amorphous In-Ga oxide (In:Ga = 1:2), O atom (neighbours Ga at 1.82 Å (which has 4 O), Ga at 1.96 Å (3 O), In at 2.10 Å (5 O); 2.35 Å from the defect) at an O vacancy (charge 0; the missing O was bonded to 1 In and 2 Ga; nearest metals Ga at 1.5 Å, In at 1.9 Å, Ga at 2.4 Å, In at 3.2 Å and Ga at 3.6 Å); HSE06 ΔSCF on r2SCAN geometries (remark: not checked against measurements; a learned potential made the glass); core-level O 1s binding-energy shift (relative to its element's mean in the defect-free film) 0.44 eV
bare m-HfO$_{2}$($\bar{1}$11) surface, I atom (in I3Ti; bonded to Ti) of reacted TiI4 (split into I3Ti (on Hf and O) and I (on Hf)), adsorption density 0.76 nm⁻²; r2SCAN ΔSCF on r2SCAN+rVV10 geometries (remark: not checked against measurements; other products may be lower); core-level I 3d5/2 binding-energy shift (relative to I bonded to Ti in gaseous titanium tetraiodide) -2.02 eV; initial-state part of the I 3d5/2 shift (relative to I bonded to Ti in gaseous titanium tetraiodide) -1.06 eV; final-state (screening) part of the I 3d5/2 shift (relative to I bonded to Ti in gaseous titanium tetraiodide) -0.96 eV
dissociation of adsorbed Al(CH$_{3}$)$_{2}$F into adsorbed Al(CH$_{3}$)$_{2}$ and F on the Al/Ru-terminated RuAl(110) surface; optB88-vdW//rev-vdW-DF2 (remark: the same calculation in rev-vdW-DF2 missed its lab check); activation barrier from the adsorbed reactant 0.73 eV; energy of the transition state relative to the gas-phase reactant -1.04 eV
clean AlSb(110) surface, reaction GaCl3(g) → GaCl2* + Cl* (dissociative adsorption; GaCl2 goes to the Sb atom and Cl to the Al atom) at two bonded surface atoms (bare Al and bare Sb), lateral cell area of 1.61 nm²; HSE06-D3(BJ)//r2SCAN+rVV10 (remark: not checked against measurements); adsorption energy before reaction (negative if bound) -2.75 eV
amorphous oxide with a metal composition of In:Ga:Zn = 1:3:6, O atom (of those within 4 Å) whose 1s level changes most at an O vacancy (charge 0); HSE06 ΔSCF on r2SCAN geometries (remark: not checked against measurements; a learned potential made the glass; some sites may ionize in a larger cell; some sites include a lasting rearrangement of the glass); core-level O 1s binding-energy shift (relative to its element's mean in the defect-free film, mean over 33 sites) -0.03 eV; core-level O 1s binding-energy shift (relative to its element's mean in the defect-free film, lowest of 33 sites) -0.76 eV; core-level O 1s binding-energy shift (relative to its element's mean in the defect-free film, highest of 33 sites) 1.32 eV; scatter (1σ) of the core-level O 1s binding-energy shift (over 33 sites) 0.41 eV; core-level O 1s binding-energy shift (relative to its element's mean in the defect-free film, mean over the 3 sites where it's bonded to 1 Ga and 2 Zn) -0.02 eV
W substituting for Ir at the Σ3 (111)[1-10] symmetric tilt grain boundary in CsCl-type IrAl, one solute atom per 0.62 nm²; DFT (r2SCAN) (remark: not checked against measurements); segregation energy from a substitutional site in bulk IrAl (negative if bound) (most stable site) 0.49 eV
AlN(10$\bar{1}$0) with one NH$_{2}$ on each top Al and one H on each top N, recoil ejection of Al(NH2) from the surface, 0.93 nm² cell, 0 K, initial velocity along the outward normal given to the whole Al(NH$_{2}$) unit, which is anchored by 3 Al-N bonds and whose Al sits 2.49 Å below the top atom; RPBE on r2SCAN geometries (remark: not checked against measurements); frozen-atom removal energy (to take neutral Al(NH2) far away with every atom frozen) 8.10 eV
ring opening of adsorbed cyclo[CCH(O)CH$_{2}$CH$_{2}$CCHCHCH] to CHCHCCH(O)CH$_{2}$CH$_{2}$CCH* on Rh(100); rev-vdW-DF2 (remark: this method missed its lab check); activation barrier from the adsorbed reactant 0.79 eV